hybrid DFT (HSE06) gives the La-Hg compound La3Hg2 [I4/mmm, #139] an electronic DOS in a window of about ±0.2 eV centered on the Fermi energy of 1.078 states/eV per atom.